Simulation summary

## α-quartz SiO2(0001) with 9.7 F per nm², etch step (*O)SiF3 + Cl(g) → *O• + SiClF3(g) (Cl• breaking the last Si-O back bond, from the Si side; once the site has reacted with 1 HF), 1.44 nm² cell
HSE06-D3(BJ)//r²SCAN+rVV10 with a ωB97M-V cluster correction results
remark: r2SCAN+rVV10 missed its lab check on barriers; semilocal DFT tends to lower or remove radicals' barriers
E<sub>a</sub> from the adsorbed state: 1.76 eV
E<sub>a</sub>,rev (from the adsorbed products): 0.56 eV
overall barrier height with desorption, max(E<sub>j</sub> − E<sub>i</sub>) for state j after state i: 1.76 eV